With transition-state theory on r²SCAN+rVV10, we obtain for thiophene adsorbed on methylated amorphous SiO2 (a model of SiOCH), with 2.8 Si-CH3 and 1.4 OH per nm² (1.45 nm² cell) (remark: not checked against measurements; one patch of a glass that a learned potential made; the slab may have a lower form) a Arrhenius activation energy of molecular desorption (250 °C) of 0.44 eV, a log10 of the prefactor of molecular desorption in s⁻¹ (250 °C) of 15.8, a log10 of the rate constant of molecular desorption in s⁻¹ (150 °C) of 10.5, a log10 of the rate constant of molecular desorption in s⁻¹ (250 °C) of 11.6, a log10 of the rate constant of molecular desorption in s⁻¹ (350 °C) of 12.2 and a log10 of the rate constant of molecular desorption in s⁻¹ (450 °C) of 12.7.
Calculations on (1-ethyl-1,4-cyclohexadiene)(ethylbenzene)ruthenium adsorbed on amorphous HfO₂ with 6.7 OH/nm² (1.19 nm² supercell) with transition-state theory on ωB97M-V//r²SCAN+rVV10 (remark: not checked against measurements; crowded by its periodic images; one patch of a glass that a learned potential made) yield a Arrhenius activation energy of molecular desorption (250 °C) of 1.43 eV, a log10 of the rate constant of molecular desorption in s⁻¹ (150 °C) of 1.8, a log10 of the rate constant of molecular desorption in s⁻¹ (250 °C) of 5.1, a log10 of the rate constant of molecular desorption in s⁻¹ (350 °C) of 7.3 and a log10 of the rate constant of molecular desorption in s⁻¹ (450 °C) of 8.9.
Calculations on MoO2Cl2 adsorbed on a full inhibitor layer of benzenethiol (bound by PhSH → C6H5S* + ½ H2; 2.8 per nm²) on bare TiN(100) (1.78 nm² cell) with transition-state theory on optB88-vdW//r²SCAN+rVV10 (remark: not checked against measurements; with estimated vibrations) yield a Arrhenius activation energy of molecular desorption (400 °C) of 1.29 eV, a log10 of the rate constant of molecular desorption in s⁻¹ (250 °C) of 6.7, a log10 of the rate constant of molecular desorption in s⁻¹ (400 °C) of 9.5 and a log10 of the rate constant of molecular desorption in s⁻¹ (550 °C) of 11.2.
Calculations on HfCl4 adsorbed on a full inhibitor layer of 3-hexyne (bound by hexyne → C6H9* + ½ H2; 3.2 per nm²) on pristine Ru(0001) (1.57 nm² supercell) with transition-state theory on optB88-vdW//r²SCAN+rVV10 (remark: not checked against measurements; with estimated vibrations) yield a Arrhenius activation energy of molecular desorption (250 °C) of 0.46 eV, a log10 of the rate constant of molecular desorption in s⁻¹ (150 °C) of 11.0, a log10 of the rate constant of molecular desorption in s⁻¹ (250 °C) of 12.0 and a log10 of the rate constant of molecular desorption in s⁻¹ (350 °C) of 12.7.
With transition-state theory on optB88-vdW//r²SCAN+rVV10, we obtain for octylphosphonic acid adsorbed on a-Si₃N₄ surface bearing 4.3 NH₂ groups and 4.3 NH groups per nm² (2.33 nm² supercell) (remark: not checked against measurements; one patch of a glass that a learned potential made; the slab has a lower form) a Arrhenius activation energy of molecular desorption (250 °C) of 2.02 eV, a log10 of the rate constant of molecular desorption in s⁻¹ (150 °C) of -2.0, a log10 of the rate constant of molecular desorption in s⁻¹ (250 °C) of 2.6, a log10 of the rate constant of molecular desorption in s⁻¹ (350 °C) of 5.7 and a log10 of the rate constant of molecular desorption in s⁻¹ (450 °C) of 7.9.
Calculations on MoCl5 adsorbed on a full inhibitor layer of 1,3-diisopropylimidazol-2-ylidene (bound by IiPr → C9H15N2* + ½ H2; 1.3 per nm²) on pristine W(110) (1.48 nm² supercell) with transition-state theory on r²SCAN+rVV10 (remark: not checked against measurements; the inhibitors move aside, over an unknown barrier; with estimated vibrations) yield a Arrhenius activation energy of molecular desorption (400 °C) of 6.04 eV, a log10 of the prefactor of molecular desorption in s⁻¹ (400 °C) of 18.7, a log10 of the rate constant of molecular desorption in s⁻¹ (250 °C) of -39.5, a log10 of the rate constant of molecular desorption in s⁻¹ (400 °C) of -26.6 and a log10 of the rate constant of molecular desorption in s⁻¹ (550 °C) of -18.3.
Calculations on MoCl5 adsorbed on a full inhibitor layer of thiophene (bound by thiophene → C4H4S*; 2.6 per nm²), less one molecule per cell, on pristine Mo(110) (1.54 nm² supercell) with transition-state theory on r²SCAN+rVV10 (remark: not checked against measurements; with estimated vibrations) yield a Arrhenius activation energy of molecular desorption (400 °C) of 4.22 eV, a log10 of the prefactor of molecular desorption in s⁻¹ (400 °C) of 18.1, a log10 of the rate constant of molecular desorption in s⁻¹ (250 °C) of -22.7, a log10 of the rate constant of molecular desorption in s⁻¹ (400 °C) of -13.6 and a log10 of the rate constant of molecular desorption in s⁻¹ (550 °C) of -7.8.
With transition-state theory on ωB97M-V//r²SCAN+rVV10, we obtain for H2 adsorbed on a full inhibitor layer of iodoethane (bound by EtI + H* → C2H5* + HI; 4.5 per nm²) on amorphous Al₂O₃ with 7.2 OH/nm² (1.11 nm² supercell) (remark: r2SCAN+rVV10 missed its lab check on layers' densities and losses; one patch of a glass that a learned potential made; the slab has a lower form) a Arrhenius activation energy of molecular desorption (250 °C) of 0.06 eV, a log10 of the rate constant of molecular desorption in s⁻¹ (150 °C) of 12.4, a log10 of the rate constant of molecular desorption in s⁻¹ (250 °C) of 12.6, a log10 of the rate constant of molecular desorption in s⁻¹ (350 °C) of 12.7 and a log10 of the rate constant of molecular desorption in s⁻¹ (450 °C) of 12.7.